DFT results

## MgZrRhAl (F-43m)
hybrid DFT (HSE06) results
volume: 16.5 Å³/atom

## Ta-Fe-Rh compound TaFe2Rh (I4/mmm, No. 139), in the CrFe2Rh lattice
DFT (r2SCAN) results
density of states within about 0.2 eV of the Fermi level: 0.735 states/eV per atom
mean Fermi velocity: 3.628 10⁵ m/s
spin polarisation near the Fermi level: -63.40 %
largest spin moment on one atom: 2.502 μB

## MoPt2Ag (P4/mmm)
SevenNet-l3i5 (machine-learned potential) results
formation energy: -0.20 eV/atom

## MgCu2GeTe4 (I-42m, No. 121)
hybrid DFT (HSE06) results
volume: 28.6 Å³/atom

## LuAuO2 (P63/mmc)
optB88-vdW+U results
theoretical smallest direct gap: 2.637 eV

## Mo-Ru-Ni compound Mo2RuNi (Pmm2, No. 25)
r2SCAN+SOC results
density of states within about 0.2 eV of the Fermi level: 0.972 states/eV per atom
mean Fermi velocity: 3.565 10⁵ m/s

## ordered Ga0.5Al1.5BSb3 (P3m1, No. 156)
DFT (r2SCAN) results
remark: without LO-TO splitting
highest zone-center phonon frequency: 571 cm-1

## chalcopyrite beryllium silicon nitride
DFT (r2SCAN) results
remark: without LO-TO splitting
highest zone-center phonon frequency: 902 cm-1

## ordered In0.25Al0.25Ga0.5As (Cm, No. 8)
HISS results
theoretical band gap: 1.64 eV

## ordered AlSb0.5As0.5 (P4/mmm, No. 123)
DFT (r2SCAN) results
volume: 21.0 Å³/atom

## gold indium antimonide (Au3InSb2) (I4/mmm, No. 139), shear strain of +1.8% between the [100] and [001] directions
DFT (PBEsol) results
density of states within about 0.2 eV of the Fermi level: 0.425 states/eV per atom
energy relative to the unstrained cell: 0.078 meV/atom
shear stress: 0.083 GPa

## BAl3PSb3 (R3m, No. 160)
DFT (PBEsol) results
formation energy: 0.23 eV/atom

## AlAsSiSe (P3m1)
rVV10 results
volume: 24.6 Å³/atom

## MnTlSn (I4mm)
TASK results
density of states within about 0.2 eV of the Fermi level: 0.556 states/eV per atom
mean Fermi velocity: 7.250 10⁵ m/s
spin polarisation near the Fermi level: -24.99 %
largest spin moment on one atom: 4.167 μB

## ordered Hf0.5Zr0.5RhP (R3m, No. 160)
PBEsol+DMFT results
largest lasting moment of a d shell in the paramagnet: 0.039 μB
largest instantaneous moment of a d shell: 1.194 μB

## ScInN2 (P-4m2)
DFT (r2SCAN) results
theoretical smallest direct gap: 2.274 eV

## Zr-Pd-Bi compound Zr2PdBi3 (P-4m2, No. 115)
DFT (r2SCAN) results
lowest optical phonon at the zone centre (negative if imaginary): 49.94 cm⁻¹

## mercury zinc telluride (HgZn2Te3) (C2, No. 5)
DFT-LDA results
remark: doubtful: the gap is so narrow that the bands may be inverted
mean electron effective mass: 0.20 m_e

## Hf-Li-In compound Hf2LiIn (P4/mmm, No. 123)
DFT (r2SCAN) results
volume: 19.7 Å³/atom

## palladium selenite (PdSeO3) (P21/m, No. 11), under biaxial strain of -1.6% in the (001) plane
rVV10 results
theoretical smallest direct gap: 1.266 eV

## TiTaCSe2 (P3m1, No. 156)
r2SCAN+D3(BJ) results
remark: without LO-TO splitting
highest zone-center phonon frequency: 573 cm-1

## Hf-Ti-Ag compound HfTi2Ag3 (P4/mmm, No. 123), in the HfTi2Zn3 lattice
hybrid DFT (HSE06) results
density of states within about 0.2 eV of the Fermi level: 0.424 states/eV per atom
spin polarisation near the Fermi level: -11.21 %
largest spin moment on one atom: 1.006 μB

## D022 TaPt3 (I4/mmm)
DFT (r2SCAN) results
density: 20.41 g/cm³
mean distance to the nearest neighbour: 2.783 Å
lattice constant a: 3.936 Å
lattice constant c: 8.048 Å
mean distance from the Pt site to its 12 nearest neighbours: 2.804 Å

## Sr-Pd-Zn compound SrPd2Zn (R-3m, No. 166)
DFT (r2SCAN) results
phonon-limited resistivity at 300 K: 7.3 μΩ cm